DFT results

## Eu3SbO7 [Cmcm]
DFT-r2SCAN results
minimum antimony–oxygen bond distance d<sub>min</sub>: 1.98 Å
minimum europium–oxygen bond distance d<sub>min</sub>: 2.24 Å

## hexagonal YRhAg [P6<sub>3</sub>/mmc]
DFT-r2SCAN results
minimum Ag–Ag interatomic distance: 2.81 Å
minimum yttrium–rhodium bond distance d<sub>min</sub>: 2.81 Å

## monoclinic TlPm(SO<sub>4</sub>)<sub>2</sub> [C2/m]
DFT-r2SCAN results
minimum sulfur–oxygen bond distance d<sub>min</sub>: 1.45 Å
minimum promethium–oxygen bond distance d<sub>min</sub>: 2.30 Å
minimum thallium–oxygen bond distance d<sub>min</sub>: 3.00 Å

## BaIr2Al3 [Cmcm]
DFT-r2SCAN results
minimum iridium–aluminum bond distance d<sub>min</sub>: 2.50 Å
minimum barium–aluminum bond distance d<sub>min</sub>: 3.32 Å

## monoclinic AgGeF<sub>6</sub> [C2/m]
r2SCAN+rVV10 results
minimum germanium–fluorine bond distance d<sub>min</sub>: 1.78 Å
minimum silver–fluorine bond distance d<sub>min</sub>: 2.08 Å

## orthorhombic YAgSi<sub>2</sub> [Cmcm]
DFT-r2SCAN results
minimum Si–Si interatomic distance: 2.28 Å
minimum silver–silicon bond distance d<sub>min</sub>: 2.55 Å
minimum yttrium–silicon bond distance d<sub>min</sub>: 3.02 Å

## Nd4GaSbS9 [Aea2]
DFT-r2SCAN results
minimum gallium–sulfur bond distance d<sub>min</sub>: 2.28 Å
minimum antimony–sulfur bond distance d<sub>min</sub>: 2.45 Å
minimum neodymium–sulfur bond distance d<sub>min</sub>: 2.78 Å

## trigonal NaTlMoBr<sub>6</sub> [P-31c]
r2SCAN+U+rVV10 results
minimum molybdenum–bromine bond distance d<sub>min</sub>: 2.62 Å
minimum sodium–bromine bond distance d<sub>min</sub>: 2.95 Å
minimum thallium–bromine bond distance d<sub>min</sub>: 2.99 Å

## monoclinic RbTlPuSe<sub>3</sub> [P2<sub>1</sub>/m]
r2SCAN+rVV10 results
minimum plutonium–selenium bond distance d<sub>min</sub>: 2.71 Å
minimum thallium–selenium bond distance d<sub>min</sub>: 3.03 Å
minimum rubidium–selenium bond distance d<sub>min</sub>: 3.34 Å

## Mg5NiAg6 [Immm]
DFT-r2SCAN results
minimum nickel–silver bond distance d<sub>min</sub>: 2.68 Å
minimum magnesium–silver bond distance d<sub>min</sub>: 2.77 Å

## Na3Sr2SbO6 [C2/m]
DFT-r2SCAN results
minimum antimony–oxygen bond distance d<sub>min</sub>: 2.02 Å
minimum sodium–oxygen bond distance d<sub>min</sub>: 2.33 Å
minimum strontium–oxygen bond distance d<sub>min</sub>: 2.48 Å

## BaCaTe2 [R3m]
r2SCAN+rVV10 results
minimum calcium–tellurium bond distance d<sub>min</sub>: 3.20 Å
minimum barium–tellurium bond distance d<sub>min</sub>: 3.46 Å